gas-phase reaction SnH3(SiH3) → SnH3 + SiH3; PBE0-D3(BJ); Sn-Si distance to the leaving ligand in the reactant: 2.561 Å; total Wiberg-Mayer bond order to the leaving ligand: 0.99; relaxed force constant of the bond that breaks: 139 N/m; Bader charge on the leaving ligand in the reactant: -0.04 e; electronic dissociation energy to unrelaxed fragments: 284 kJ/mol